Computed values

NiAu₂Sb₆ (112̄0) (P3̄1m), 13.6 Å film by vdW-DF2 -> average DOS within approximately ±0.2 eV of the Fermi level 0.495 states/eV per atom
PdGa₃Sn (0 1 0) (P2₁/m), 7.8 Å film by HSEsol -> average DOS within approximately ±0.2 eV of the Fermi level 0.211 states/eV per atom
ScNiCu (1 1 0) (I4mm), 6.8 Å film by DFT (PBEsol) -> average DOS within approximately ±0.2 eV of the Fermi level 0.696 states/eV per atom
Ni₇Cu₃ (1 1 0) (C2/m), 10.1 Å film by HSE06 hybrid DFT -> average DOS within approximately ±0.2 eV of the Fermi level 0.220 states/eV per atom, electron spin polarization in an energy window around EF 4.80 %, largest on-site spin moment 0.980 μB
Sr2RhGa6 (P-3m1), (10-10) surface, 5.2 Å film by DFT (PBEsol) -> average DOS within approximately ±0.2 eV of the Fermi level 0.432 states/eV per atom
Sr₂Au₂Al (1 0 0) (Fdd2), 5.4 Å film by r2SCAN meta-GGA -> average DOS within approximately ±0.2 eV of the Fermi level 0.744 states/eV per atom
Au₄Cu₅Zn (0 1 0) (C2/m), 3.9 Å film by DFT (PBEsol) -> average DOS within approximately ±0.2 eV of the Fermi level 0.378 states/eV per atom
Mg₄CuZn (1 0 0) (I422), 6.5 Å film by optB88-vdW (remark: doubtful) -> average DOS within approximately ±0.2 eV of the Fermi level 0.402 states/eV per atom
PtIn4 (P4/nbm), (101) surface, 6.4 Å film by r2SCAN meta-GGA (remark: doubtful) -> average DOS within approximately ±0.2 eV of the Fermi level 0.481 states/eV per atom
Mg3Ga2Al (Ibam), (010) surface, 7.1 Å film by DFT-LDA -> average DOS within approximately ±0.2 eV of the Fermi level 0.436 states/eV per atom
Sc₃Se (1 1 0) (I4̄), 7.8 Å film by DFT (PBEsol) -> average DOS within approximately ±0.2 eV of the Fermi level 1.358 states/eV per atom
LaZrPd2, (110) film, about 7 Å thick (on the ordered crystal's own axes) by r2SCAN meta-GGA (remark: doubtful) -> average DOS within approximately ±0.2 eV of the Fermi level 0.627 states/eV per atom